First-principles data

Calculations on dissociative electron attachment to gas-phase CoCl(CO)2 producing CoCl(CO)⁻ and CO with PBE0-D3(BJ)//ωB97X-D3(BJ) (remark: not checked against measurements) yield a thermochemical threshold energy at 0 K of -0.66 eV.
With transition-state theory on r2SCAN-D4//PBE0-D3(BJ), we obtain for the gas-phase reaction SiMe3(NHEt) → SiHMe3 + HN=CHMe (remark: not checked against measurements) a log10 of the high-pressure rate constant in s⁻¹ (200 °C) of -22.1, a log10 of the high-pressure rate constant in s⁻¹ (300 °C) of -16.0 and a log10 of the high-pressure rate constant in s⁻¹ (400 °C) of -11.8.
Calculations on wurtzite GaN with Y on 33.3% of the cation sites ((0001) film at -2% biaxial strain, one quasi-random Ga32Y16N48 cell) with r2SCAN+rVV10 yield a mean Bader charge of Ga of 1.62 e, a mean Bader charge of Y of 1.97 e and a mean Bader charge of N of -1.74 e.
Calculations on a Ga atom (bonded to 5 O; 3.43 Å from the defect) at interstitial H (charge -1; as a hydroxyl; nearest metals Zn at 2.4 Å, Ga at 2.4 Å, Ga at 2.8 Å, Ga at 3.4 Å and Ga at 3.6 Å) in amorphous InGaZnO4 quenched at 270 K/ps with r²SCAN (remark: not checked against measurements; a learned potential made the glass; metals trap two of the electrons, and in HSE06 such forms are almost never as stable as charge +1; includes a lasting rearrangement of the glass; without the cell's charged background, about 0.2 eV higher per unit of positive charge; with the core hole its sign may differ) yield an initial-state Ga 1s binding-energy shift (relative to its element's mean in the defect-free film) of -0.32 eV and an initial-state Ga 1s binding-energy shift (relative to the same atom without the defect) of -0.06 eV.
With rev-vdW-DF2, we obtain for multilayer WSe2 with 6 layers ordered AbA, BcB, CaC, AbA, BcB, CaC from the bottom up (stacking listed bottom to top, anions in uppercase) (remark: not checked against measurements) a lattice constant (fixed at the lone layer's) of 3.299 Å, an interlayer binding energy (per interface) of 22.50 meV/Å², an electrostatic potential step (vacuum above minus below) of -267.1 mV and an out-of-plane 2D polarization (positive upward) of -2.365 pC/m.
Calculations on the reaction Hf(OtBu)4 → C16H35HfO4* + H* (by C-H scission; Hf(OtBu)4 = tetrakis(tert-butoxo)hafnium) at a full inhibitor layer of aniline (bound by aniline → C6H6N* + ½ H2; 5.4 per nm²) on bare copper(111) (1.48 nm² surface unit cell, gas-phase pressure of 10 Pa) with transition-state theory on rev-vdW-DF2//r2SCAN+rVV10 (remark: not checked against measurements; a surface atom is drawn up, over an unknown barrier; from a constrained structure, not a true saddle; with estimated vibrations) yield a log10 of the rate constant of the reaction from the adsorbed state in s⁻¹ (250 °C) of -19.7.
With B2GP-PLYP-D3(BJ)//ωB97X-D3(BJ), we obtain for dissociative electron capture by gaseous HfCl4(CO) to give HfCl3(CO)⁻ and atomic chlorine (remark: not checked against measurements) a thermochemical threshold energy at 0 K of 2.60 eV.
Calculations on a shorted ferroelectric capacitor whose RuO2(110) electrodes meet the P4mm BaTiO3(001) film with their O planes (11 cation planes thick, ending in TiO2, rutile RuO2 strained to fit the film, abrupt single-domain model) with LDA on r2SCAN+rVV10 geometries (remark: the same calculation in HSE06 missed its lab check; sensitive to spin) yield an electron barrier (interface that the polarization points away from) of 0.72 eV, an electron barrier (interface that the polarization points toward) of 0.68 eV, a hole barrier (interface that the polarization points away from) of 1.01 eV and a hole barrier (interface that the polarization points toward) of 1.05 eV.
Calculations on SiGe (F-43m) with C on 6.25% of the Ge sites (1.5×10²¹ cm⁻³) (ordered alloy, periodic array of neutral dopants, at the undoped r2SCAN lattice, no spin-orbit coupling) with HSE06 on r2SCAN geometries (remark: not checked against measurements) yield a number of free carriers per dopant in the host's bands of 0.00 and a theoretical band gap of the undoped host of 1.091 eV.
Calculations on an O vacancy in amorphous In-Ga-Zn oxide (In:Ga:Zn = 2:1:3) (162-atom sample no. 3) with HSE06 + transition-state theory with r2SCAN prefactors (remark: a learned potential made the glass; not checked against measurements; a lower path may be missing) yield an activation energy of the defect's diffusivity (charge +2, 100 to 400 °C) of 1.40 eV and a log10 of the diffusivity's Arrhenius prefactor in cm²/s (charge +2, 100 to 400 °C) of -0.8.
With r2SCAN+rVV10//rev-vdW-DF2, we obtain for the reaction CO* → C* + O* on Mo/Si-terminated tetragonal MoSi2(110) (remark: the same calculation in rev-vdW-DF2 missed its lab check; a much lower path may exist) an activation barrier from the adsorbed reactant of 1.69 eV and an energy of the transition state relative to the gas-phase reactant of -0.39 eV.
With r2SCAN+rVV10, we obtain for HfO2, tetragonal, S.G. P42/nmc, cation sites 9.38% Y and 9.38% P (zero pressure, one Hf26Y3P3O64 SQS) (remark: the tetragonal cell is distorted, and is tetragonal only on average; the cell is held, and may deform if free) an effective polar phonon frequency of 232 cm-1.